Computed values

Task: estimate the r2SCAN+rVV10 result for Ni₂BiTe₃ [C2/m].
Answer: bulk layer spacing d 5.46 Å and min. interlayer contact length 3.49 Å

Q: What does r2SCAN+rVV10 give for PdSr₃Ba [I4mm]?
A: The bulk layer spacing d is 6.27 Å and the min. interlayer contact length is 4.33 Å.

Q: What does r2SCAN+rVV10 give for ScPSe2S2 [P-1]?
A: The bulk layer spacing d is 6.68 Å and the min. interlayer contact length is 3.58 Å.

Q: What does r2SCAN+rVV10 give for Nb₂AuSe₆ [C2/m]?
A: The bulk layer spacing d is 6.21 Å and the min. interlayer contact length is 3.56 Å.

Q: What does r2SCAN+rVV10 give for C14H10Au2CuN6 [P21/c]?
A: The bulk layer spacing d is 3.59 Å and the min. interlayer contact length is 2.83 Å.

Task: estimate the r2SCAN+rVV10 result for C10H8CuN2O6V2 [P-1].
Answer: bulk layer spacing d 9.70 Å and min. interlayer contact length 2.16 Å

Q: What does r2SCAN+rVV10 give for GaGeCl [Cmcm]?
A: The bulk layer spacing d is 8.92 Å and the min. interlayer contact length is 3.58 Å.

Task: estimate the r2SCAN+rVV10 result for PdBa₂Ge [R3m].
Answer: bulk layer spacing d 8.80 Å and min. interlayer contact length 5.30 Å

Task: estimate the r2SCAN+rVV10 result for InYSe₃ [R3m].
Answer: bulk layer spacing d 9.70 Å and min. interlayer contact length 3.80 Å

Q: What does r2SCAN+rVV10 give for Bi3P [R3m]?
A: The bulk layer spacing d is 7.65 Å and the min. interlayer contact length is 3.55 Å.

Q: What does r2SCAN+rVV10 give for AuIrSr₆ [C2/m]?
A: The bulk layer spacing d is 6.45 Å and the min. interlayer contact length is 4.39 Å.

Q: What does r2SCAN+U+rVV10 give for MoCr₂O₈ [Cm]?
A: The bulk layer spacing d is 4.38 Å and the min. interlayer contact length is 2.69 Å.